Calculated properties

With r2SCAN-D4//PBE0-D3(BJ), we obtain for the gas-phase reaction cyclo[CH2CH2CH2CHCH] → CpH + H2 (remark: the same calculation in ωB97M-V missed its lab check on main-group barriers) an activation enthalpy at 298 K (one step) of 215.7 kJ/mol.
With PBE0-D3(BJ), we obtain for the gas-phase reaction Y(OtBu)3 + H2O → Y(OH)(OtBu)2 + tBuOH (remark: not checked against measurements; the saddle lies below the separated products; the reactants first form a complex; the barrier from the reactants' complex may be much higher) an activation enthalpy at 298 K (one step, from separated reactants) of -85.2 kJ/mol and an activation entropy at 298 K and 1 bar (one step, from separated reactants) of -175 J/(mol K).
With r2SCAN-D4//PBE0-D3(BJ), we obtain for the gas-phase reaction WHF4 → WF3 + HF (remark: not checked against measurements; the saddle lies below the separated products; the products need a change of spin) an activation enthalpy at 298 K (one step) of 195.0 kJ/mol.
With PW6B95-D3(BJ)//ωB97X-D3(BJ), we obtain for the gas-phase abstraction SiH(CH3)3 + OH → Si(CH3)3 + H2O (remark: the same calculation in ωB97M-V missed its lab check on activation energies) an activation enthalpy at 298 K (from separated reactants, doublet path) of -10.2 kJ/mol.